Calculated properties

## solid Sn(tBu)2(OAc)2, P21/c molecular crystal with 4 formula units in the primitive unit cell
rev-vdW-DF2 results
remark: this method missed its lab check on differences between like compounds; this functional's sublimation energies depend on the pseudopotentials
static energy of sublimation ΔE_sub, phonons and molecular vibrations excluded: 114.1 kJ/mol
heat of sublimation at 298 K (approximated as static energy − 2RT): 109.1 kJ/mol
cohesive energy of the crystal relative to unrelaxed molecules: 125.5 kJ/mol
conformational energy change from the in-crystal to the relaxed gas-phase geometry: -11.4 kJ/mol

## solid Al(C11H20N2)(Me)3 (C11H20N2 has SMILES CC(C)(C)n1[c-][n+](C(C)(C)C)cc1), P21/c molecular crystal with 4 formula units in the primitive unit cell
PBE0-D4//rev-vdW-DF2 results
remark: the same calculation in rev-vdW-DF2 missed its lab check on differences between like compounds
static energy of sublimation ΔE_sub, phonons and molecular vibrations excluded: 105.9 kJ/mol
heat of sublimation at 298 K (approximated as static energy − 2RT): 100.9 kJ/mol
D4 vdW part of the vibrationless sublimation energy: 106.6 kJ/mol

## solid Ir(C7H5O2)(CO)2 (C7H5O2 has SMILES O=c1cccccc1[O-]), P21/c molecular solid, 4 f.u. in each primitive cell, hypothetical packing borrowed from the analogous rhodium compound
PBE0-D4//rev-vdW-DF2 results
remark: the same calculation in rev-vdW-DF2 missed its lab check on differences between like compounds
static energy of sublimation ΔE_sub, phonons and molecular vibrations excluded: 111.9 kJ/mol
heat of sublimation at 298 K (approximated as static energy − 2RT): 107.0 kJ/mol
D4 vdW part of the vibrationless sublimation energy: 117.7 kJ/mol

## sublimation 1/2 Cu2(C11H23N2O)2(s) → CuC11H23N2O(g) (C11H23N2O has SMILES CC(C)N=C([N-]C(C)C)OC(C)(C)C), crystalline molecular solid, Pbca phase, Z = 4 per primitive cell
PBE0-D4//rev-vdW-DF2 results
remark: the same calculation in rev-vdW-DF2 missed its lab check on differences between like compounds
static energy of sublimation ΔE_sub, phonons and molecular vibrations excluded: 290.2 kJ/mol
Δ_subH at 298 K: 283.1 kJ/mol